Q: What does HSE06 give for a Ga atom (bonded to 3 N at 1.93 to 1.94 Å; 1.9 Å from the defect's centre; 3.4 Å into the GaN from the interface at the Ga face (0001) of GaN) at an N vacancy (charge +1; 3.9 Å into the GaN from the interface at the Ga face (0001) of GaN) in a stack of SiO2 on polar-face GaN (remark: one small model of the interface)?
A: The IAO-derived net atomic charge q(Ga) in the ground state is 0.66 e.